DFT results

[r²SCAN] V2MnGe (Ama2): V 3d electron count per atom (filled states) = 4.0, centre of gravity of the occupied V 3d states with respect to the Fermi energy = -1.87 eV, Mn 3d electron count per atom (filled states) = 5.9, centre of gravity of the occupied Mn 3d states with respect to the Fermi energy = -2.43 eV, Ge 4s electron count per atom (filled states) = 1.4, centre of gravity of the occupied Ge 4s states with respect to the Fermi energy = -9.97 eV
[r2SCAN+U] ZnMnGe2O6 (P21/c): Ge 4p electron count per atom (filled states) = 1.0, occupied Ge 4p band center relative to the valence band maximum = -5.58 eV, O 2p electron count per atom (filled states) = 5.1, occupied O 2p band center relative to the valence band maximum = -3.94 eV
[r²SCAN] HfZrTiPd4As4 (Pm): Pd 4d electron count per atom (filled states) = 9.2, centre of gravity of the occupied Pd 4d states with respect to the Fermi energy = -3.74 eV, As 4s electron count per atom (filled states) = 1.6, centre of gravity of the occupied As 4s states with respect to the Fermi energy = -12.00 eV, As 4p electron count per atom (filled states) = 3.7, centre of gravity of the occupied As 4p states with respect to the Fermi energy = -4.10 eV
[r²SCAN] Sn2Au6Si (P21/c): Au 5d electron count per atom (filled states) = 9.7, centre of gravity of the occupied Au 5d states with respect to the Fermi energy = -4.94 eV, Sn 5s electron count per atom (filled states) = 1.8, centre of gravity of the occupied Sn 5s states with respect to the Fermi energy = -7.01 eV, Sn 5p electron count per atom (filled states) = 2.6, centre of gravity of the occupied Sn 5p states with respect to the Fermi energy = -3.76 eV
[r²SCAN] MoGdO5 (P21/c): Gd 5d electron count per atom (filled states) = 1.1, occupied Gd 5d band center relative to the valence band maximum = -3.99 eV, Gd 4f electron count per atom (filled states) = 7.1, occupied Gd 4f band center relative to the valence band maximum = -3.20 eV, Mo 4d electron count per atom (filled states) = 3.4, occupied Mo 4d band center relative to the valence band maximum = -5.14 eV
[r²SCAN] Rh3Hf (Pm-3m): Hf 5d electron count per atom (filled states) = 2.9, centre of gravity of the occupied Hf 5d states with respect to the Fermi energy = -2.90 eV, Rh 4d electron count per atom (filled states) = 8.2, centre of gravity of the occupied Rh 4d states with respect to the Fermi energy = -2.62 eV
[r2SCAN+rVV10] ScCe2Cs3Te6 (C2/m): Cs 5p electron count per atom (filled states) = 6.0, occupied Cs 5p band center relative to the valence band maximum = -9.28 eV, Ce 5d electron count per atom (filled states) = 1.8, Ce 4f electron count per atom (filled states) = 1.2, occupied Ce 4f band center relative to the valence band maximum = -0.16 eV, Sc 3d electron count per atom (filled states) = 1.6
[r²SCAN] K3AmO4 (P2/c): O 2p electron count per atom (filled states) = 4.8, occupied O 2p band center relative to the valence band maximum = -2.18 eV
[r²SCAN] CuPd4Ti5 (Pmmm): Ti 3d electron count per atom (filled states) = 2.9, centre of gravity of the occupied Ti 3d states with respect to the Fermi energy = -1.73 eV, Pd 4d electron count per atom (filled states) = 9.2, centre of gravity of the occupied Pd 4d states with respect to the Fermi energy = -3.87 eV, Cu 3d electron count per atom (filled states) = 9.6, centre of gravity of the occupied Cu 3d states with respect to the Fermi energy = -3.37 eV
[r²SCAN] LiMgPdF6 (P42nm): Pd 4d electron count per atom (filled states) = 7.9, occupied Pd 4d band center relative to the valence band maximum = -3.14 eV, F 2p electron count per atom (filled states) = 5.7, occupied F 2p band center relative to the valence band maximum = -3.96 eV
[r²SCAN] TiVMnFe (P4mm): Fe 3d electron count per atom (filled states) = 6.8, centre of gravity of the occupied Fe 3d states with respect to the Fermi energy = -2.61 eV
[r²SCAN] Ca2MgB2O6 (R-3m): B 2p electron count per atom (filled states) = 1.0, occupied B 2p band center relative to the valence band maximum = -4.84 eV, O 2p electron count per atom (filled states) = 5.2, occupied O 2p band center relative to the valence band maximum = -3.06 eV
[r2SCAN+rVV10] SnPu3Na3Se8 (R-3m): Pu 6d electron count per atom (filled states) = 2.0, Pu 5f electron count per atom (filled states) = 5.2, centre of gravity of the occupied Pu 5f states with respect to the Fermi energy = -0.97 eV, Sn 5s electron count per atom (filled states) = 1.3, centre of gravity of the occupied Sn 5s states with respect to the Fermi energy = -7.52 eV, Sn 5p electron count per atom (filled states) = 1.9
[r2SCAN+rVV10] UBi3Na3Se8 (R-3m): Bi 6s electron count per atom (filled states) = 2.0, occupied Bi 6s band center relative to the valence band maximum = -10.57 eV, Bi 6p electron count per atom (filled states) = 2.2, U 6d electron count per atom (filled states) = 2.4, U 5f electron count per atom (filled states) = 2.9, occupied U 5f band center relative to the valence band maximum = -0.60 eV
[r²SCAN] GaInYLa (F-43m): La 5d electron count per atom (filled states) = 2.4, centre of gravity of the occupied La 5d states with respect to the Fermi energy = -2.13 eV, La 4f electron count per atom (filled states) = 0.2, centre of gravity of the occupied La 4f states with respect to the Fermi energy = -1.06 eV, Y 4d electron count per atom (filled states) = 1.9, centre of gravity of the occupied Y 4d states with respect to the Fermi energy = -1.84 eV
[r²SCAN] La2CdIrO6 (P21/c): La 5d electron count per atom (filled states) = 1.2, occupied La 5d band center relative to the valence band maximum = -4.15 eV, La 4f electron count per atom (filled states) = 0.2, occupied La 4f band center relative to the valence band maximum = -3.01 eV, Cd 4d electron count per atom (filled states) = 9.9, occupied Cd 4d band center relative to the valence band maximum = -8.14 eV
[r2SCAN+rVV10] Y3CaAs4 (P2/c): Y 4d electron count per atom (filled states) = 1.9, As 4s electron count per atom (filled states) = 1.6, centre of gravity of the occupied As 4s states with respect to the Fermi energy = -9.58 eV, As 4p electron count per atom (filled states) = 4.1, centre of gravity of the occupied As 4p states with respect to the Fermi energy = -1.44 eV
[r2SCAN+rVV10] C28H22Cl4O4 (P-1): C 2p electron count per atom (filled states) = 2.7, occupied C 2p band center relative to the valence band maximum = -5.36 eV, H 1s electron count per atom (filled states) = 0.6, occupied H 1s band center relative to the valence band maximum = -5.76 eV, O 2p electron count per atom (filled states) = 4.6, occupied O 2p band center relative to the valence band maximum = -4.51 eV
[r2SCAN+rVV10] BaMg2Sb2 (Pnma): Ba 5p electron count per atom (filled states) = 6.0, occupied Ba 5p band center relative to the valence band maximum = -13.77 eV, Sb 5s electron count per atom (filled states) = 1.8, occupied Sb 5s band center relative to the valence band maximum = -8.75 eV, Sb 5p electron count per atom (filled states) = 5.0, occupied Sb 5p band center relative to the valence band maximum = -1.80 eV
[r²SCAN] ScPSe (Pnma): Sc 3d electron count per atom (filled states) = 1.8, P 3p electron count per atom (filled states) = 3.5, Se 4p electron count per atom (filled states) = 4.6, centre of gravity of the occupied Se 4p states with respect to the Fermi energy = -3.35 eV
[r²SCAN] FeRb2Te3O12 (R-3m): Te 5p electron count per atom (filled states) = 1.3, occupied Te 5p band center relative to the valence band maximum = -6.58 eV, O 2p electron count per atom (filled states) = 5.0, occupied O 2p band center relative to the valence band maximum = -3.29 eV
[r²SCAN] Bi6ZnO20As4 (P1): Bi 6s electron count per atom (filled states) = 1.8, occupied Bi 6s band center relative to the valence band maximum = -7.81 eV, Bi 6p electron count per atom (filled states) = 1.3, occupied Bi 6p band center relative to the valence band maximum = -3.43 eV, Zn 3d electron count per atom (filled states) = 9.9, occupied Zn 3d band center relative to the valence band maximum = -4.58 eV
[r²SCAN] BaAlSn (P-6m2): Sn 5p electron count per atom (filled states) = 3.4, centre of gravity of the occupied Sn 5p states with respect to the Fermi energy = -2.62 eV
[r²SCAN] BaRuIrO6 (P312): O 2p electron count per atom (filled states) = 4.9, occupied O 2p band center relative to the valence band maximum = -3.94 eV